First-principles data

an interstitial O2 molecule in amorphous InGaZnO4 of low density (5.53 g/cm³), charge 0, as a triplet O2 molecule, with O bonded to no metal, and O bonded to no metal by r2SCAN (remark: a learned potential made the glass) -> length of the O-O bond 1.212 Å, highest harmonic LVM wavenumber of the defect in a rigid host 1527 cm⁻¹, Bader charge averaged over those O atoms -0.05 e
O2 as a molecular interstitial in an amorphous oxide with cation composition In:Zn = 2:1, charge -1, as a superoxide ion, with O bonded to Zn at 1.97 Å, Zn at 2.02 Å, and O bonded to In at 2.25 Å, In at 2.42 Å by r2SCAN (remark: a learned potential made the glass) -> length of the O-O bond 1.355 Å, highest harmonic LVM wavenumber of the defect in a rigid host 1003 cm⁻¹, Bader charge averaged over those O atoms -0.48 e
O2 as a molecular interstitial in an amorphous oxide with cation composition In:Zn = 1:1, total charge 0, triplet O2 configuration, both O atoms without bonds to metal atoms by r2SCAN (remark: a learned potential made the glass) -> length of the O-O bond 1.218 Å, highest harmonic LVM wavenumber of the defect in a rigid host 1475 cm⁻¹, Bader charge averaged over those O atoms -0.10 e
O2_i molecule in a-In-Ga-Zn-O at an In:Ga:Zn atomic ratio of 1:2:1, charge -2, as a peroxide ion, with O bonded to Ga at 1.92 Å, Ga at 2.03 Å, and O bonded to Ga at 1.89 Å by r2SCAN (remark: a learned potential made the glass; in a larger cell the conduction band may take its electrons) -> length of the O-O bond 1.465 Å, highest harmonic LVM wavenumber of the defect in a rigid host 917 cm⁻¹, Bader charge averaged over those O atoms -0.70 e